crystal & case & functional & remark & result \\
\hline
Ta(CH2)(CH3)(a) → Ta(CH3)(a) + CH2(a) at the Al-terminated Al3Ta(110) surface & - & rev-vdW-DF2 & the saddle has no imaginary mode on a rigid slab & Ta-C bond length in the transition state (breaking bond) 3.08 Å; Q_ads^TS (Bader, net) -1.93 e; zero-point energy correction to the forward activation energy -0.01 eV \\
gas-phase ion-pair formation e⁻ + Y(iPr-fmd)2 → Y(iPr-fmd)⁺ + iPr-fmd⁻ + e⁻ & iPr-fmd: N,N'-diisopropylformamidinato & ωB97M-V//ωB97X-D3(BJ) & not checked against measurements & thermodynamic threshold (T = 0 K) 7.65 eV \\